Crystal  Symmetry  Method  Tuned percentage of short-range HF exchange [%]  Mean-square spread of the Wannier orbital chosen for optimal tuning [Å²]
stannite CuInSe4Zn2  -  an optimally tuned hybrid (PBE-based)  32.4  2.74
Al2As4Sr3  C2/c  an optimally tuned hybrid (PBE-based)  28.5  3.47